Computed values

According to harmonic transition-state theory on optB88-vdW//rev-vdW-DF2, the reaction Ir(acac)(CO)2* + O* → Ir(CO)2* + CH3C(O)2CHC(CH3)O* on Ir(111) precovered with 5.0 O per nm² (1.61 nm² cell, acac: acetylacetonate) (remark: the same calculation in rev-vdW-DF2 missed its lab check on clean surfaces' barriers; the barrier may be too high, as the path starts above the reactants' lowest state; only an estimate, as no saddle converged; may be too fast, as any rise to the separated fragments isn't counted) has a log₁₀(k1/s⁻¹), forward step, per site with θ = 1 for each adsorbed reactant, T = 200 °C of -6.2, a log₁₀(k1/s⁻¹), forward step, per site with θ = 1 for each adsorbed reactant, T = 300 °C of -2.7 and a log₁₀(k1/s⁻¹), forward step, per site with θ = 1 for each adsorbed reactant, T = 400 °C of -0.3.

According to harmonic transition-state theory on optB88-vdW//rev-vdW-DF2, the dissociation of adsorbed BH3 to adsorbed BH2 and H on Mo(321) with 1.8 preadsorbed acetylacetonate ligands per nm² (1.67 nm² cell, acac: acetylacetonate) (remark: the same calculation in rev-vdW-DF2 missed its lab check on clean surfaces' barriers; the layer has a lower arrangement that the search missed) has a log10 kf(200 °C) in s⁻¹ of 12.9, a log10 kf(300 °C) in s⁻¹ of 13.0, a log10 kf(400 °C) in s⁻¹ of 13.0 and a log10(k_rev/s⁻¹) at 300 °C, per site at unit coverages of 7.9.

According to harmonic transition-state theory on r2SCAN+rVV10//rev-vdW-DF2, the reaction Al(dmap)Cl2* → AlCl2* + dmap* on Al/Cu-terminated θ-CuAl2(101) (dmap: 1-dimethylamino-2-propoxide) (remark: the same calculation in rev-vdW-DF2 missed its lab check on barriers) has a log10 kf(200 °C) in s⁻¹ of -2.3, a log10 kf(300 °C) in s⁻¹ of 0.5, a log10 kf(400 °C) in s⁻¹ of 2.5, a log10(k_rev/s⁻¹) at 300 °C, per site at unit coverages of 6.5 and a reactive sticking coefficient at 300 °C (log10) of -0.9.

According to harmonic transition-state theory on r2SCAN+rVV10//rev-vdW-DF2, the reaction cyclo[CCHCH2CHCHCHCHCH]* → cyclo[CCCH2CHCHCHCHCH]* + H* on Rh(100) (remark: the same calculation in rev-vdW-DF2 missed its lab check on barriers) has a log10 kf(200 °C) in s⁻¹ of 9.3, a log10 kf(300 °C) in s⁻¹ of 10.0, a log10 kf(400 °C) in s⁻¹ of 10.4 and a log10(k_rev/s⁻¹) at 300 °C, per site at unit coverages of 6.9.

At the harmonic transition-state theory on rev-vdW-DF2 level, the reaction Co(EtCp)2* + H* → Co(EtCp)* + EtCpH* on Co/Si-terminated CoSi2(110) (EtCpH: 1-ethylcyclopentadiene) (remark: this method missed its lab check on barriers; DFT didn't follow the whole path) shows a log₁₀(k1/s⁻¹), forward step, per site with θ = 1 for each adsorbed reactant, T = 200 °C of -3.8, a log₁₀(k1/s⁻¹), forward step, per site with θ = 1 for each adsorbed reactant, T = 300 °C of -0.9, a log₁₀(k1/s⁻¹), forward step, per site with θ = 1 for each adsorbed reactant, T = 400 °C of 1.1 and a log10(k_rev/s⁻¹) at 300 °C, per site at unit coverages of -14.7.

According to harmonic transition-state theory on r2SCAN+rVV10//rev-vdW-DF2, the reaction Ru(EtCp)(dmpd)* → Ru(EtCp)* + dmpd* on Ru(0001) precovered with 7.5 CO per nm² (1.59 nm² cell, dmpd: 2,4-dimethylpentadienyl) (remark: the same calculation in rev-vdW-DF2 missed its lab check on clean surfaces' barriers; the barrier may be too high, as the path starts above the reactants' lowest state; DFT didn't follow the whole path; may be too fast, as any rise to the separated fragments isn't counted) has a log10 kf(200 °C) in s⁻¹ of -3.9, a log10 kf(300 °C) in s⁻¹ of -1.1 and a log10 kf(400 °C) in s⁻¹ of 0.9.

At the harmonic transition-state theory on RPBE//rev-vdW-DF2 level, the reaction TaBr* → Ta* + Br* on Al-terminated Al3Ta(110) precovered with 2.9 I per nm² (1.4 nm² cell) (remark: an adsorbed state may be short-lived) shows a log10 kf(200 °C) in s⁻¹ of 9.8, a log10 kf(300 °C) in s⁻¹ of 10.3, a log10 kf(400 °C) in s⁻¹ of 10.6 and a log10(k_rev/s⁻¹) at 300 °C, per site at unit coverages of 10.7.

According to harmonic transition-state theory on r2SCAN+rVV10//rev-vdW-DF2, TiBr4* → TiBr3* + Br* on Si-terminated C54-TiSi2(111) with preadsorbed N(CH3)2 at 3.7 nm⁻² (1.36 nm² surface supercell) (remark: the same calculation in rev-vdW-DF2 missed its lab check on clean surfaces' barriers; an adsorbed state may be short-lived; the surface itself rearranges; the layer rearranges into a higher form than its reference, and a lower one may exist; the barrier may be far too high, as the top wasn't joined to the reactant; no saddle, as the path falls straight to the products; may be too fast, as any rise to the separated fragments isn't counted) has a log10 kf(200 °C) in s⁻¹ of -3.0, a log10 kf(300 °C) in s⁻¹ of -0.4 and a log10 kf(400 °C) in s⁻¹ of 1.4.

According to harmonic transition-state theory on optB88-vdW//rev-vdW-DF2, the elementary step CH4* → CH3* + H* at the Al/Ru-terminated (110) surface of RuAl (remark: the same calculation in rev-vdW-DF2 missed its lab check on barriers) has a log10 kf(200 °C) in s⁻¹ of 5.7, a log10 kf(300 °C) in s⁻¹ of 6.7, a log10 kf(400 °C) in s⁻¹ of 7.5, a log10(k_rev/s⁻¹) at 300 °C, per site at unit coverages of 7.6 and a reactive sticking coefficient at 300 °C (log10) of -4.6.

At the harmonic transition-state theory on RPBE//rev-vdW-DF2 level, the reaction Cu(CF3C(O)CC(CF3)O)(vtms)* → Cu(vtms)* + CF3C(O)CC(CF3)O* on Al/Cu-terminated η2-CuAl(001) (axes b < c < a) (vtms: vinyltrimethylsilane, SiC5H12) shows a log10 kf(200 °C) in s⁻¹ of 11.0, a log10 kf(300 °C) in s⁻¹ of 11.3, a log10 kf(400 °C) in s⁻¹ of 11.5 and a log10(k_rev/s⁻¹) at 300 °C, per site at unit coverages of 3.8.

At the harmonic transition-state theory on rev-vdW-DF2 level, the reaction Ni(CH2CHCH2)(Cp)* → Ni(Cp)* + CH2CHCH2* on Al/Ni-terminated NiAl(110) precovered with 2.1 CH3CH(CH2)CH3 per nm² (0.94 nm² surface supercell) (remark: this method missed its lab check on clean surfaces' barriers; the path may rise further; only an estimate, as no saddle converged; may be too fast, as any rise to the separated fragments isn't counted) shows a log10 kf(200 °C) in s⁻¹ of 5.1, a log10 kf(300 °C) in s⁻¹ of 6.3, a log10 kf(400 °C) in s⁻¹ of 7.1 and a log10 of the reactive sticking coefficient at 300 °C, neglecting site blocking by the layer of -5.0.

At the harmonic transition-state theory on optB88-vdW//rev-vdW-DF2 level, the reaction MoCl5* → MoCl4* + Cl* on Si-terminated tetragonal MoSi2(112) precovered with 4.8 Cl per nm² (1.24 nm² cell) (remark: the same calculation in rev-vdW-DF2 missed its lab check on clean surfaces' barriers; the surface itself rearranges; the layer rearranges into a higher form than its reference, and a lower one may exist; it may split as it lands; may be too fast, as any rise to the separated fragments isn't counted) shows a log10 kf(200 °C) in s⁻¹ of 7.5, a log10 kf(300 °C) in s⁻¹ of 8.5 and a log10 kf(400 °C) in s⁻¹ of 9.1.